Within HSE06@PBE, InGaAlP3 (space group P3m1) is found to have a theoretical bandgap energy of 1.75 eV.
Ag2ZnGeS4 (space group I-4) was studied in HSE06@PBE, where its theoretical bandgap energy equals 2.08 eV. Experimentally, Ag2ZnGeS4 (phase not stated) has a band gap of 2.5 eV (powder).
Within HSE06@PBE, ordered Mg0.375Zn0.625O (space group Pm) is found to have a theoretical bandgap energy of 3.26 eV.
Within GGA-PBE, CsSrBr3 (space group Pnma) (+3% biaxial strain in the (001) plane) is found to have a theoretical bandgap energy of 4.37 eV.
LiNbO3 (space group R3m) was studied in HSE06 hybrid DFT, where its theoretical bandgap energy equals 4.15 eV. As measured, LiNbO3 (R3c) has an optical gap of 3.8 eV (single crystal, approximate, absorption edge at 330 nm).
Sc2O3 (space group Fdd2) was studied in GGA-PBEsol, where its theoretical bandgap energy equals 2.56 eV. As measured, Sc2O3 (bixbyite, Ia-3) has a band gap of 6.3 eV.
Within HSE06 hybrid DFT, Mg2CdZnO4 (space group P4/mmm) (biaxial ε∥ = +1.5%, (001) plane) is found to have a theoretical bandgap energy of 1.64 eV.
ferroelectric orthorhombic HfO2 was studied in HSE03, where its theoretical bandgap energy equals 5.79 eV. Measurements on HfO2 (amorphous) find a band gap of 5.7 eV (electron energy loss spectroscopy).
SrCaZr2O6 (space group I-42m) (uniaxially strained by -1% along [001]) was studied in HSE06@PBE, where its theoretical bandgap energy equals 5.76 eV.
Within PBE0@PBE, NaMgBO3 (space group C2/c) is found to have a theoretical bandgap energy of 6.38 eV.
Within HSE06@PBE, Be3ZnO4 (space group Amm2) (+2.25% uniaxial strain along [010], other dimensions held) is found to have a theoretical bandgap energy of 5.36 eV.
Within DFT-LDA, HfSn3S2Se6 (space group P3m1) ((0001) biaxial strain, ε∥ = +1.6%, ε⊥ = 0) is found to have a theoretical bandgap energy of 0.43 eV.